At the HSE06 hybrid DFT level, a C atom occupying a Si lattice site in beta-silicon nitride (charge -3, spin 1/2, about C1 symmetry, nucleus: N with 1 C at 1.45 Å and 2 Si at 1.74 Å, 1.45 Å from the atom with the most spin) (remark: this charge is never the stable one) shows a smallest-magnitude principal value of the ¹⁴N hyperfine tensor of 5.01 MHz, an intermediate-magnitude principal value of the ¹⁴N hyperfine tensor of -5.93 MHz, an A(¹⁴N) principal value (largest in magnitude) of -6.80 MHz and a core-polarization contribution to the ¹⁴N isotropic hyperfine coupling constant of -2.90 MHz.